DFT results

## w-AlN, Ti_Al defect, neutral, 1 unpaired electron, 1e20 defects/cm³, averaged over directions
HSE06 (partly with r²SCAN force constants) + T-matrix and Boltzmann transport results
remark: the same calculation in r2SCAN missed its lab check; leaves out scattering by the defect's spin or reorientation
relative reduction in κ_ph (300 K): 47 %
increase in thermal resistivity at room temperature: 2.6 m K/kW